First-principles data

crystal	symmetry	case	experiment	functional	remark	result
intermetallic Nb2Pd9Zn	P4/mmm, no. 123	neutral palladium vacancy (V_Pd) (site 2 of 4), simulation box of 24 atoms	-	BEEF-vdW	doubtful: the average over energy may be far from the value at the Fermi level itself, and can even change the other way	electronic density of states near the Fermi level (within about 0.4 eV) 0.553 states/eV per atom
zirconium nickel germanide (Zr4Ni7Ge6)	Im-3m, no. 229	antimony substituting for germanium (Sb_Ge), substituted fraction x = 1/12	-	HSE12s	-	electronic density of states near the Fermi level (within about 0.4 eV) 0.601 states/eV per atom
cobalt niobium germanide (CoNbGe2)	P4/nmm, no. 129	-	-	HSE06 hybrid DFT	-	electronic density of states near the Fermi level (within about 0.4 eV) 0.356 states/eV per atom
W2Nb2S7Te	P3m1, no. 156	neutral tellurium-on-sulfur antisite defect (Te_S) (site 1 of 7), simulation box of 36 atoms	-	HSE12s	-	electronic density of states near the Fermi level (within about 0.4 eV) 0.389 states/eV per atom
TiIr	Cmcm	(010) surface, 4.1 Å film	-	HSE06 hybrid DFT	doubtful: the cells may differ in a second way, such as a distortion that only some of them made, so their differences needn't come from the stated change	electronic density of states near the Fermi level (within about 0.4 eV) 0.671 states/eV per atom
intermetallic TiCu2Al4	R3m, no. 160	molybdenum substituting for titanium (Mo_Ti), substituted fraction x = 1/4	-	vdW-DF3-opt2	-	electronic density of states near the Fermi level (within about 0.4 eV) 0.487 states/eV per atom
Sr2AuGa4Ge3	P-4m2	-	-	PBEsol+D3(BJ)	-	electronic density of states near the Fermi level (within about 0.4 eV) 0.314 states/eV per atom
intermetallic W3Mo	Fm-3m, no. 225	neutral molybdenum-on-tungsten antisite defect (Mo_W) (next to 4 Mo and 4 W), simulation box of 32 atoms	-	HSE06 hybrid DFT	doubtful	electronic density of states near the Fermi level (within about 0.4 eV) 0.393 states/eV per atom
PdCuZn2	Fm-3m	neutral Pd-on-Zn antisite, 32-atom cell	-	DFT (PBEsol)	-	electronic density of states near the Fermi level (within about 0.4 eV) 0.336 states/eV per atom
ZrTiPd2Si4	Pm	-	-	DFT-LDA	-	electronic density of states near the Fermi level (within about 0.4 eV) 0.469 states/eV per atom
intermetallic Pd2AgSn4	R-3m, no. 166	antimony substituting for tin (Sb_Sn) (10-fold site), substituted fraction x = 1/16	-	DFT-LDA	-	electronic density of states near the Fermi level (within about 0.4 eV) 0.387 states/eV per atom
Ir2Co3PtAl2	Pmmm	-	-	HSE06 hybrid DFT	-	electronic density of states near the Fermi level (within about 0.4 eV) 0.246 states/eV per atom; spin polarisation of the electronic states near the Fermi level -24.58 %; largest on-site spin moment 2.100 μ_B
SnZnCSe	I212121, no. 24	arsenic substituting for selenium (As_Se), As doping level: 25%	-	WC	-	electronic density of states near the Fermi level (within about 0.4 eV) 0.246 states/eV per atom
titanium palladium germanide (TiPdGe)	P-62m, no. 189	niobium substituting for palladium (Nb_Pd), Nb doping level: 11.1%	-	HSE06 hybrid DFT	-	electronic density of states near the Fermi level (within about 0.4 eV) 0.381 states/eV per atom
Mo3Ge4Si2	C2/m, no. 12	neutral germanium vacancy (V_Ge) (next to 3 Ge, 5 Mo and 2 Si), simulation box of 27 atoms	-	r2SCAN meta-GGA	-	electronic density of states near the Fermi level (within about 0.4 eV) 0.394 states/eV per atom
Ti3CAsN	P-3m1, no. 164	neutral carbon vacancy (V_C), simulation box of 48 atoms	-	r2SCAN meta-GGA	-	electronic density of states near the Fermi level (within about 0.4 eV) 0.412 states/eV per atom
zirconium tungsten aluminum carbide (Zr3W3Al2C4)	P3m1, no. 156	neutral aluminum vacancy (V_Al) (next to 6 Al, 3 W and 3 Zr), simulation box of 48 atoms	-	r²SCAN+rVV10	-	electronic density of states near the Fermi level (within about 0.4 eV) 0.471 states/eV per atom
titanium gallium nitride (Ti5Ga2N3)	R-3m, no. 166	-	-	DFT (PBEsol)	-	electronic density of states near the Fermi level (within about 0.4 eV) 0.459 states/eV per atom; modulus of rigidity (Hill average) 124.6 GPa; VRH Young's modulus 305.4 GPa; C11 345.6 GPa; C12 86.96 GPa; C13 120.2 GPa
Heusler Co2MnGe	-	-	ordered moment = 3.6 μB (L21, for Mn)	vdW-DF	-	electronic density of states near the Fermi level (within about 0.4 eV) 0.451 states/eV per atom; spin polarisation of the electronic states near the Fermi level 60.67 %; largest on-site spin moment 3.068 μ_B
lanthanum scandium zirconium arsenide (La2ScZrAs4)	P2/m, no. 10	neutral scandium vacancy (V_Sc), simulation box of 32 atoms	-	HSE06 hybrid DFT	-	electronic density of states near the Fermi level (within about 0.4 eV) 0.153 states/eV per atom
ScAg3Zn2	P63/mmc	Hf substituting for Sc, 1 in 6	-	r2SCAN meta-GGA	-	electronic density of states near the Fermi level (within about 0.4 eV) 0.487 states/eV per atom
FeCd4OSe4	I-4, no. 82	-	-	TPSS	doubtful: the run may have ended in a false, metastable or unconverged electronic or spin state	electronic density of states near the Fermi level (within about 0.4 eV) 0.287 states/eV per atom; spin polarisation of the electronic states near the Fermi level -95.72 %
TiWRu3Ni3	P-4m2	-	-	r2SCAN meta-GGA	-	electronic density of states near the Fermi level (within about 0.4 eV) 0.807 states/eV per atom
intermetallic Sc4RhNi2	R-3m, no. 166	-	-	DFT-LDA	-	electronic density of states near the Fermi level (within about 0.4 eV) 0.752 states/eV per atom
WMo	Amm2	neutral Mo vacancy (site 1 of 3), 36-atom cell	-	WC	doubtful	electronic density of states near the Fermi level (within about 0.4 eV) 0.558 states/eV per atom
hafnium telluride (Hf3Te2)	I4/mmm, no. 139	zinc substituting for hafnium (Zn_Hf) (10-fold site), substituted fraction x = 1/15	-	rVV10	-	electronic density of states near the Fermi level (within about 0.4 eV) 0.568 states/eV per atom
Ir2RhPt	P4/mmm	-	-	BEEF-vdW	-	electronic density of states near the Fermi level (within about 0.4 eV) 1.350 states/eV per atom
InAlZn2Rh2Ir2	P-42m, no. 111	-	-	r2SCAN meta-GGA	doubtful	electronic density of states near the Fermi level (within about 0.4 eV) 0.301 states/eV per atom
Ti2TaGe2	P4/mbm	-	-	WC	-	electronic density of states near the Fermi level (within about 0.4 eV) 0.507 states/eV per atom
hafnium zirconium nitride (Hf2ZrN)	Cmmm, no. 65	oxygen substituting for nitrogen (O_N), substituted fraction x = 1/9	-	N12	-	electronic density of states near the Fermi level (within about 0.4 eV) 0.512 states/eV per atom
UNi2Sn	Fm-3m	-	-	r2SCAN meta-GGA	doubtful: a missing or small moment may come from starting with too little spin, or none	electronic density of states near the Fermi level (within about 0.4 eV) 1.393 states/eV per atom
hafnium zirconium titanium nitride (HfZrTiN3)	P-6m2, no. 187	-	-	HSE12s	-	electronic density of states near the Fermi level (within about 0.4 eV) 0.225 states/eV per atom